DFT results

We ran DFT-r2SCAN on monoclinic radium gallium nitride (Ra3Ga3N5) in #15 and found that its ΔHf is -0.58 eV atom⁻¹.
We ran Boltzmann equation in the hybrid HSE06 on La2ZnTiO6 in P21/c and found that its relative coherence contribution to the lattice thermal conductivity at 300 K (BTE, HSE06) is 16.41 %, its κ_lat anisotropy (most conductive over least conductive direction) at T = 300 K in HSE06 is 1.34, its phonon thermal conductivity κph at 300 K in the direction of poorest heat conduction, calculated with HSE06 is 2.64 W/(m·K), its mode-averaged phonon linewidth normalized by frequency at 300 K with the HSE06 hybrid functional is 3.9 % and its average lattice thermal conductivity at 300 K from the Boltzmann transport equation (HSE06) is 3.12 W/(m·K).
We ran Boltzmann equation in PET-MAD, on a structure that the potential relaxed and DFT didn't on orthorhombic ZnGeN2 in Pna21 (temperature: 300, grain: 20) and found that its mean phonon thermal conductivity κph at 300 K and 20 nm grain size from the Boltzmann transport equation with a machine-learned interatomic potential is 7.32 W/(m·K).
We ran HSE06 with spin-orbit coupling on tetragonal silver aluminum ditelluride in #122 and found that its theoretical E_gap is 1.86 eV. In experiments on AgAlTe2 (I-42d), the band gap is 2.27 eV (chalcopyrite, direct).
We ran r²SCAN+rVV10 on monoclinic indium aluminum arsenide (InAl2As3) in #9 and found that its ΔHf is -0.52 eV atom⁻¹.
When the (110) surface of cubic sodium protactinium oxide (NaPaO3) in #221 is calculated with DFT-r2SCAN, the γ_surf is 0.93 J m⁻².
We ran r²SCAN+rVV10 on the (11-20) surface of 3R-gallium monoselenide and found that its γ_surf is 0.84 J m⁻².
When Cu2GaAlTe4 in I-4 is calculated with AMSET without the carriers' screening of phonons (r²SCAN's bands fitted to HSE06's, with spin-orbit coupling), the p-type carrier mobility at 600 K computed with AMSET is 91 cm²/Vs, the peak thermoelectric power factor (PF) for holes calculated with AMSET at 600 K is 27.6 μW/(cm K²), the AMSET-predicted Seebeck coefficient α at nh = 10¹⁹ cm⁻³ and T = 600 K is 356 μV K⁻¹, the maximum p-type thermoelectric figure of merit at 600 K (assumed κL) is 0.88, the hole drift mobility along the second-best axis at T = 600 K from AMSET is 87 cm²/Vs and the hole POP scattering rate at 600 K (undoped crystal) is 36.6 per ps.